First-principles data

1. Co2MoPt, film with its surfaces parallel to the (100) planes, approx. thickness 7 Å, Ni instead of the outermost Co: DFT (PBEsol) theoretical band gap Eg 0.00 eV